* post-reaction complex of the ligand exchange AlHF2 + SiH4 → AlH2F + SiH3F in the gas phase, S = 0: ωB97X-D3(BJ) scissile Al–F bond distance 1.99 Å, Al-F Mayer bond order (bond broken by the reaction) 0.34, scissile Si–H bond distance 4.06 Å, Si-H Mayer bond order (bond broken by the reaction) 0.00, separation of the aluminum and hydrogen atoms between which the reaction forms a bond 1.58 Å, Al-H Mayer bond order (bond formed by the reaction) 0.96
* post-reaction complex of the ligand exchange GaH2F + AlH3 → GaH3 + AlH2F in the gas phase, S = 0: ωB97X-D3(BJ) separation of the aluminum and fluorine atoms between which the reaction forms a bond 1.66 Å, Al-F Mayer bond order (bond formed by the reaction) 1.08
* the product complex of the gas-phase ligand exchange Al(CH3)F2 + Al(CH3)3 → Al(CH3)2F + Al(CH3)2F, singlet: ωB97X-D3(BJ) separation of the aluminum and fluorine atoms between which the reaction forms a bond 1.84 Å, Al-F Mayer bond order (bond formed by the reaction) 0.56
* precursor complex in the gas-phase ligand metathesis of Hf(CH3)3F with Al(CH3)3 giving Hf(CH3)4 and Al(CH3)2F, S = 0: ωB97X-D3(BJ) separation of the aluminum and fluorine atoms between which the reaction forms a bond 3.97 Å, Al-F Mayer bond order (bond formed by the reaction) 0.00